Simulation summary

Hf<sub>0.25</sub>Zr<sub>0.75</sub>O<sub>2</sub>:Ca (Pca2₁, 3.12% cation-site substitution, 1.56% of O sites vacant for charge balance) (zero stress, one Zr<sub>24</sub>Hf<sub>7</sub>CaO<sub>63</sub> SQS supercell, coherent switching path through the t-phase) was studied in r2SCAN meta-GGA (remark: not checked against measurements), where its switching barrier equals 38.1 meV per formula unit, its energy of the reversed state relative to the start, with the dopants left in place equals 15.4 meV per formula unit and its spontaneous polarization (half the charge switched along c) equals 47.0 μC/cm².

the intermediate in the aqueous cleavage of the B-O bond of B(OH)2-OSi(OH)3 (a cluster model of borosilicate glass) by F⁻ (no further explicit waters, etchant at 1 mol/L, associative path; at this point: adduct) was studied in ωB97M-V/SMD//B3LYP-D4, where its B-O Wiberg bond order (bond to the leaving group) equals 0.74, its intrinsic atomic orbital charge on the central B equals 0.94 e, its intrinsic atomic orbital charge on the leaving O equals -0.94 e and its B-F Wiberg bond order (new bond) equals 0.67.

A freestanding 0.73 nm (100) film of cubic AlPt (P2<sub>1</sub>3, no. 198) (6 atomic layers, both surfaces ending in Al/Pt, truncated 0.92 Å above the next Al/Pt layer, ordered top-side O adsorbate layer, 4.2 × 10¹⁴ atoms/cm²) was studied in RPBE on rescaled r2SCAN geometries, where its density of states at the Fermi level (per atom of the conductor) equals 0.386 states/(eV atom).

The point defect Ti<sub>i</sub> in tetragonal ZnMgSe<sub>2</sub> (P-4m2, no. 115) (atomically ordered alloy) was studied in r2SCAN+rVV10 with HSE06 band edges (remark: a lower state may be missing), where its zero phonon line (hole capture at charge +1) equals 1.70 eV, its relaxation energy (hole capture at charge +1) equals 0.41 eV, its mean phonon energy (hole capture at charge +1) equals 24 meV, its lower bound on the Huang Rhys factor (hole capture at charge +1) equals 17.3, its classical barrier to nonradiative capture (hole capture at charge +1) equals 1.00 eV and its emission width at 300 K (hole capture at charge +1) equals 0.36 eV.

The point defect Cu<sub>i</sub> in corundum (Al<sub>2</sub>O<sub>3</sub>) (total magnetic moment 1 μB for q = 0 and 0 μB for q = -1, metastable configuration at q = -1) was studied in HISS (remark: one charge is never the lowest (negative U); one vibration describes it poorly; such barriers missed their lab check, and real ones can be far lower), where its classical capture barrier from the configuration-coordinate curves (electron capture at charge 0) equals 0.04 eV and its Marcus capture barrier (electron capture at charge 0) equals 0.03 eV.

Within HISS, a Ga dangling bond with As, As, O back bonds plus an extra Br, near the interface of Al<sub>2</sub>O<sub>3</sub> and cation-terminated In<sub>0.5</sub>Ga<sub>0.5</sub>As(001) (0.4 Å into In<sub>0.5</sub>Ga<sub>0.5</sub>As from interface 1 (cation-terminated top (001) face of In<sub>0.5</sub>Ga<sub>0.5</sub>As, in contact with Al<sub>2</sub>O<sub>3</sub>)) (remark: one site in one model; the site was built around H, so may be tight; a lower structure may be missing; not checked against measurements) is found to have a passivation reaction energy (negative if exothermic) exchanging atoms with Br2 molecules (Fermi level at mid-gap of In0.5Ga0.5As) of -1.77 eV and a passivation reaction energy (negative if exothermic) from HBr, releasing 1/2 H2 (Fermi level at mid-gap of In0.5Ga0.5As) of -1.20 eV.

The point defect Cr<sub>Dy</sub> in C-type Dy<sub>2</sub>O<sub>3</sub> (substitutional site 8a, coordination number 6 with O ligands, mean bond length at the site 2.28 Å) was studied in r2SCAN with HSE06 band edges (remark: such peaks were too low in GaN; this method missed its lab check on levels), where its emission peak if radiative (electron capture at charge +1) equals 2.69 eV.

The point defect Mn<sub>Ni</sub> in cubic NiSi<sub>2</sub> (Fm-3m, no. 225) (rich limits from the elemental reference phases or the onset of spontaneous vacancy formation, neglecting secondary compound phases) was studied in optB86b-vdW on r2SCAN geometries (remark: not checked against measurements), where its solution energy (Ni-rich, Mn from bulk Mn) equals -0.36 eV and its solution energy (Si-rich, Mn from bulk Mn) equals -1.34 eV.

Within DFT (PBEsol), the band of the Zn-C stretch of CH2 bonded to C and Zn (one mode per cell) at the reacting site after the step ZnEt2 → ZnEt* + Et* on adsorbate-free Rh(111) (slab model with a cell area of 1.0 nm²) (remark: the product may have lower forms) is found to have a mean length of the stretching bonds of 1.956 Å.

Within binary-encounter-Bethe (BEB) theory on Hartree-Fock orbitals with an ωB97M-V threshold, gaseous SnCl(OH)2 (name: chlorodihydroxotin) (remark: this method missed its lab check) is found to have a peak total electron-impact ionization cross section of 9.72 Å².

Pca21 Hf<sub>0.5</sub>Zr<sub>0.5</sub>O<sub>2</sub> with Se replacing 1.56% of the anions (stress-free, one Hf<sub>16</sub>Zr<sub>16</sub>O<sub>63</sub>Se SQS, monodomain, 1 = long axis, 3 = polarization direction with fluorite as the nonpolar reference) was studied in DFT-LDA (remark: not checked against measurements), where its elastic constant C11 equals 406 GPa, its elastic constant C22 equals 392 GPa, its elastic constant C33 equals 375 GPa, its elastic constant C23 equals 136 GPa, its elastic constant C13 equals 130 GPa and its elastic constant C12 equals 167 GPa.

Within r2SCAN meta-GGA, interstitial H in amorphous In-Si oxide (In:Si = 14:1) (remark: a learned potential made the glass; not checked against measurements; the RPA puts such levels lower in energy; some of its traps are shallow in r2SCAN, and may ionise in a larger cell) is found to have a standard deviation over samples of the transition level (+1/-1, between each charge's most stable site) of 0.15 eV.

Within r2SCAN meta-GGA, an In atom (bonded to 6 O; to 5 O without the defect; 2.56 Å from the defect) at interstitial H (charge -1; as a hydroxyl; nearest metals In at 2.5 Å, In at 2.6 Å, In at 2.7 Å, Ga at 2.8 Å and Ga at 3.1 Å) in amorphous In-Ga-O with In:Ga = 2:1 (remark: not checked against measurements; a learned potential made the glass; metals trap two of the electrons, and in HSE06 such forms are almost never as stable as charge +1; includes a lasting rearrangement of the glass; without the cell's charged background, about 0.2 eV higher per unit of positive charge; with the core hole its sign may differ) is found to have an initial-state In 1s binding-energy shift (relative to its element's mean in the defect-free film) of 0.48 eV and an initial-state In 1s binding-energy shift (relative to the same atom without the defect) of -0.02 eV.

Within DD-r2SCAN, Ge on Y's site in cubic Y2O3 (Ia-3) (on the Y site with 6 O neighbours at a mean 2.28 Å, net spin 0 μB at charge -1 and 1 μB at charge -2, in a metastable form at charge -1) (remark: one vibration describes it poorly; such values missed their lab check) is found to have a Huang Rhys factor (charge -1, from the geometry of charge -2) of 60, an effective phonon energy (charge -1, along the -1/-2 configuration coordinate) of 22 meV, a Huang Rhys factor (charge -2, from the geometry of charge -1) of 69 and an effective phonon energy (charge -2, along the -1/-2 configuration coordinate) of 21 meV.

Within optB88-vdW//rev-vdW-DF2, CH<sub>3</sub>CH<sub>2</sub>I(a) → C<sub>2</sub>H<sub>5</sub>(a) + I(a) on the Ir(111) surface with a preadsorbed iodine density of 4.8 atoms/nm² (periodic surface cell of 1.03 square nanometres) (remark: the same calculation in rev-vdW-DF2 missed its lab check on clean surfaces' barriers; further bonds break past the saddle) is found to have an activation barrier from the adsorbed reactant of 0.36 eV, a reverse activation barrier from the separately adsorbed products of 0.97 eV and an energy of the transition state less that on the clean surface, both relative to the gas of 0.58 eV.

hexagonal InN (P63mc) in which C substitutes for 2.78% of the In (dopant concentration 8.9×10²⁰ cm⁻³) (periodic array of neutral dopants, undoped r2SCAN lattice, site symmetry m, no SOC) was studied in HSE06 on r2SCAN geometries (remark: not checked against measurements), where its Fermi level above the conduction band edge equals 1.414 eV.